Simulation summary

Crystal; Space group; Functional; Modulus of elasticity in shear [GPa]; Young's modulus E [GPa]
ZrHfS6; Pm, monoclinic; r²SCAN+D4; 25; 62
Hf6FeGa2; P-62m; r2SCAN; 58; 150
La3Rh4Ge4; Immm; r2SCAN; 44; 117
GaSnO4B; Pnma, orthorhombic; r2SCAN; 54; 135
CuPr4S3; I4/mmm, tetragonal; r2SCAN; 41; 105
Pt3Ge2; Pnma; r2SCAN; 56; 152
AlNi4; I4/m, tetragonal; r2SCAN; 86; 226
Al3CoY10; P63/mmc, hexagonal; r²SCAN+rVV10; 22; 58
HfY2N3; Immm, orthorhombic; r2SCAN; 152; 364
Nb2Ti2C3N; R-3m, rhombohedral; r2SCAN; 203; 495
Gd2NBr3; P-1, triclinic; r2SCAN; 12; 31
Al2Ru2CaB; P4/mmm, tetragonal; PBEsol; 83; 205
RuHf7Cr8F48; P-1, triclinic; r²SCAN+U; 18; 38
Ba3SrNb2O9; P-3m1; r2SCAN; 56; 141
zinc-blende SnGe; -; r2SCAN; 36; 88
Tc2NbAs; Fm-3m, cubic; r2SCAN; 50; 140
ZrNi4Cu3O12; Im-3, cubic; r2SCAN; 91; 243
BaSbF5; Pbcm; r²SCAN+rVV10; 19; 48
MgBeTe2; I-42d; r2SCAN; 23; 60
Sc4GeSe3; I4/mmm; r²SCAN+rVV10; 58; 142
A15 Ti3Sb; -; r2SCAN; 64; 164
CuHo2S; Cmcm, orthorhombic; r2SCAN; 42; 109
BiZr2Sc; I-4, tetragonal; r2SCAN; 40; 102
Zn2GeSiSb4; I-4; r2SCAN; 33; 83